Simulation summary

Fe3TeI4 [P213] by r2SCAN+U+rVV10 -> ρ 4.63 g/cm³, E_hull (compound itself excluded from the hull) 96 meV atom⁻¹
Cu5YO4 [P2/c] by r2SCAN -> ρ 5.77 g/cm³, E_hull (compound itself excluded from the hull) 44 meV atom⁻¹, cohesive energy E_c 4.80 eV per atom
TaSr3O5 [Cm] by r2SCAN -> ρ 6.11 g/cm³, E_hull (compound itself excluded from the hull) 97 meV atom⁻¹, cohesive energy E_c 6.08 eV per atom
BeFe5Mo6B6 [Pmn21] by r2SCAN -> ρ 8.31 g/cm³, E_hull (compound itself excluded from the hull) 56 meV atom⁻¹, cohesive energy E_c 5.79 eV per atom, N(E_F) 0.43 per eV per atom